Calculated properties

Calculations on tetragonal titanium trialuminide (space group I4/mmm) (D0₂₂-type, [100] shear on (010), only the resolved shear stress nonzero) with r2SCAN yield a distance between the Al-Al neighbours that the load stretches most (at 0% shear strain) of 2.702 Å, a distance between the Al-Al neighbours that the load stretches most (at 1.4% shear strain) of 2.721 Å, a distance between the Al-Al neighbours that the load stretches most (at 3.5% shear strain) of 2.752 Å, a distance between the Al-Al neighbours that the load stretches most (at 7% shear strain) of 2.809 Å, a distance between the Al-Al neighbours that the load stretches most (at 10.5% shear strain) of 2.871 Å and a distance between the Al-Al neighbours that the load stretches most (at 14% shear strain) of 2.937 Å.